Computed values

According to LAK on r2SCAN geometries, cubic ZnS (F-43m) doped with Al on 6.25% of the Zn sites (1.6×10²¹ cm⁻³) (periodically repeated neutral dopants, lattice constants fixed at the undoped r2SCAN values, no SOC) (remark: the same calculation in HSE06 missed its lab check) has a computed bandgap shift of the undoped host with the same number of added electrons and a uniform compensating background of 0.001 eV.